compound, space group, case, experiment, theory, remark, result
Hf2V3Rh, "R-3m, No. 166", "+1% biaxial strain in the (0001) plane, other dimensions held", -, OFR2, -, density of states N(E) averaged over approximately EF ± 0.2 eV 0.600 states/eV per atom
BaBi2S4, "Cmcm, No. 63", -, -, DFT-LDA, doubtful: it includes the strain energy of another functional's geometry, ΔEf -1.0 eV/atom
NiGa2S4, "C2/m, No. 12", -4.5% biaxial strain in the (001) plane, -, HSE06+D3(BJ), -, maximum spin magnetic moment on a single atom 1.426 μB
Ti2RuNi2Si5, "I4mm, No. 107", I4mm order with 56% unlike pairs, -, r²SCAN, -, density of states N(E) averaged over approximately EF ± 0.4 eV 0.441 states/eV per atom; configurational energy (P4/mmm ordering taken as zero) 10.93 meV per atom
BaSrRu2O6, "Imm2, No. 44", +0.75% uniaxial strain along [001], -, HSE, -, maximum spin magnetic moment on a single atom 1.417 μB
In3S4, "Fd-3m, No. 227", -0.5% uniaxial strain along [001], -, r²SCAN, -, calculated Eg 0.0 eV
Mg2CdH6, "Fm-3m, No. 225", -, -, r²SCAN, -, "density 3.311 g/cc; average nearest-neighbor distance ⟨dNN⟩ 2.050 angstrom; lattice parameter a 6.946 angstrom; ⟨dNN⟩ (Cd site, 6-fold coordination) 1.932 angstrom"
AgBSi4N4, P-43m, -, -, PET-OMAD-S (machine-learned potential), -, cell volume per atom 28 Å^3/atom
LaNiGaSi, "Cmcm, No. 63", -, -, r²SCAN, -, cell volume per atom 19 Å^3/atom
Cr8Ir, "I4/mmm, No. 139", -1.5% uniaxial strain along [001], -, MVS, -, density of states N(E) averaged over approximately EF ± 0.2 eV 0.969 states/eV per atom
HfZrPtTe6, "Cm, No. 8", -, -, rVV10, -, incompressibility 31 GPa
TaSn2, "Fddd, No. 70", -, -, r²SCAN, -, density of states N(E) averaged over approximately EF ± 0.4 eV 0.474 states/eV per atom; G_VRH 54.31 GPa; VRH Young's modulus 140.2 GPa; VRH Poisson's ratio 0.291; longitudinal wave velocity of the polycrystalline aggregate 4.215 km/s; polycrystalline transverse sound velocity 2.290 km/s
YCuAlGa, "Cmc2_1, No. 36", -, -, AM05, -, density of states N(E) averaged over approximately EF ± 0.2 eV 0.424 states/eV per atom
HfO2, Pmn21, +2.25% shear strain between [100] and [010], unstrained HfO2 (phase not stated): smallest direct gap 5.9 eV, M06-2X, -, calculated lowest direct bandgap 8.845 eV
L12 PtNi3, Pm-3m, +3.6% shear strain between [110] and [001], -, r²SCAN, -, average nearest-neighbor distance ⟨dNN⟩ 2.530 angstrom; minimum first-shell distance around Pt 2.530 angstrom; longest Pt–X distance (X = first-shell neighbor) 2.595 angstrom
Lu3Ru2Al, "P4/mmm, No. 123", -1.2% biaxial strain in the (001) plane, -, GGA-PBEsol, -, density of states N(E) averaged over approximately EF ± 0.2 eV 0.531 states/eV per atom; E_strained − E_unstrained 3.268 meV per atom; average of the two in-plane principal stresses (tension taken as positive) -2.098 GPa
CdSc2Zr, P4/mmm, -, -, SevenNet-l3i5 (machine-learned potential), -, lowest q = 0 optical phonon frequency ν_opt (minus sign if imaginary) 60.78 cm⁻¹
AgCu6, "R-3m, No. 166", -, -, MACE-MPA-0 (machine-learned potential), -, lowest q = 0 optical phonon frequency ν_opt (minus sign if imaginary) 78.59 cm⁻¹
Zr2Ta3Cr, "R-3m, No. 166", +1.2% uniaxial strain along [1-100], -, PET-OMAD-S (machine-learned potential), -, cell volume per atom 18 Å^3/atom
C28H14O6, P21/c, at 8 GPa, -, r²SCAN, -, hole effective mass (harmonic mean over directions) 1.405 m_e
CaTcF6, Fm-3m, -, -, PET-MAD-S 1.6 (machine-learned potential), -, cell volume per atom 18 Å^3/atom
SnPtS3Se, Pm, -, -, HLE16, -, hole effective mass (harmonic mean over directions) 0.807 m_e; median ħω of optical transitions 3.286 eV
ordered Hf0.25Zr0.75P, "P-3m1, No. 164", P-3m1 order with 5% unlike pairs, -, PET-OMAD-S (machine-learned potential), -, configurational energy (P3m1 ordering taken as zero) 0.503 meV per atom
PtSnSe3, "C2/m, No. 12", +3.6% shear strain between [100] and [010], -, r2SCAN+rVV10, -, hole effective mass (harmonic mean over directions) 0.881 m_e; E_strained − E_unstrained 0.655 meV per atom; stress in shear 0.218 GPa